Computed values

formula & symmetry & case & theory & remark & result & measured \\
\hline
Y2CoPtC & #123 & - & PBEsol & - & D(E) averaged from about 0.4 eV below to about 0.4 eV above EF 0.489 states/eV per atom & - \\
MgZrPdCu & F-43m & neutral Mg-on-Pd antisite, 32-atom cell & r2SCAN & - & mean outward displacement of first-shell atoms from the defect site 0.082 angstrom; greatest distance moved by any host atom 0.104 angstrom & - \\
Ba2TiNbO6 & Fm-3m & neutral Ba vacancy, 40-atom cell & LDA & - & D(E) averaged from about 0.4 eV below to about 0.4 eV above EF 0.170 states/eV per atom & - \\
NaAuTe & P63/mmc & Pb substituting for Au, 1 in 8 & PBEsol & - & theoretical energy gap between occupied and unoccupied states 0.000 eV & - \\
KRb5Au2Br4 & C2/m & - & HSE06 & - & ΔEf -1.3 eV per atom & - \\
TaVSi & #129 & - & r²SCAN+SOC & - & ΔEf -0.6 eV per atom & - \\
Ni9SiSb2 & #123 & neutral vacancy on the Si sublattice, vs. pure elements, 48 atoms/cell & PET-OMAD-S (machine-learned potential) & - & formation enthalpy 3.3 eV & - \\
LuVO4 & #15 & Ir at the vanadium position, substituted fraction x = 1/4 & HSE06 & - & theoretical max. energy gap near EF 1.839 eV; theoretical energy gap between occupied and unoccupied states 1.839 eV; total magnetization of the cell 2 Bohr magnetons; largest local spin magnetic moment μ_spin 1.159 Bohr magnetons & undoped LuVO4 (I41/amd): band gap = 3.8 eV (single crystal) \\
NbWS2Te2 & #8 & - & r²SCAN+D3(BJ)-ATM & - & ΔEf -0.7 eV per atom & - \\
γ′-TaCo3 & - & vanadium at the Ta position, substituted fraction x = 1/8 & r2SCAN & - & D(E) averaged from about 0.4 eV below to about 0.4 eV above EF 0.805 states/eV per atom & - \\
Ti2Au2C & R-3m & (10-11) surface, 5.2 Å film & HISS & - & D(E) averaged from about 0.2 eV below to about 0.2 eV above EF 0.307 states/eV per atom & - \\
BaTiP2O8 & P-3 & - & LDA & - & hole effective mass mh* harmonically averaged over directions 2.607 mₑ & - \\
NbRhNi2 & #59 & (0 0 1) surface, film thickness 13.8 Å & r²SCAN+rVV10 & - & D(E) averaged from about 0.2 eV below to about 0.2 eV above EF 0.632 states/eV per atom & - \\
Mg4Zn3CdTe8 & #5 & - & SCAN+rVV10 & doubtful: it includes the strain energy of another functional's geometry & ΔEf -0.7 eV per atom & - \\
Sc5Bi4Te & #87 & (1 1 0) surface, film thickness 13.2 Å & PET-MAD-S 1.6 (machine-learned potential) & - & surface energy 0.8 J m-2 & - \\
LaScPd10Ge4 & C2/m & - & PET-MAD-S 1.6 (machine-learned potential) & - & average volume per atom 17 Å³/atom & - \\
HfPtSi & #62 & Sc at the Hf position, substituted fraction x = 1/8 & vdW-DF3-opt1 & - & theoretical energy gap between occupied and unoccupied states 0.000 eV & - \\
ordered Sn0.5Ge0.5 & #4 & (0 0 1) surface, 15.1 Å thick hydrogen-passivated film & LDA & - & electron affinity χ 4.2 eV & - \\
Ir3Rh3Pt2Al8 & Fmm2 & - & PBEsol & - & theoretical band gap 0.0 eV & - \\
ordered ReS1.5Te0.5 & #2 & - & DD-RSH-CAM & - & theoretical max. energy gap near EF 1.401 eV; theoretical energy gap between occupied and unoccupied states 1.401 eV & - \\
Ti2HgBr4 & #12 & - & PBEsol & - & average volume per atom 28 Å³/atom & - \\
ScGa3Al2N6 & #146 & C at the N position (site 2 of 4), substituted fraction x = 1/24 & MGGAC & - & total magnetization of the cell 0.998 Bohr magnetons; largest local spin magnetic moment μ_spin 0.290 Bohr magnetons & - \\
Mg3ZnHf4N8 & #5 & - & HSE06 & - & strong-absorption edge at α = 10 × 10⁴ cm⁻¹ 4.668 eV; reflectivity at 589 nm 15.68 %; RI at 589 nm 2.311; extinction coefficient κ (λ = 589 nm) 0.000; RI at 193 nm 2.799; extinction coefficient κ (λ = 193 nm) 1.337 & - \\
3R-Lu2CCl2 & - & - & HSE06+D3 & - & average volume per atom 21 Å³/atom & - \\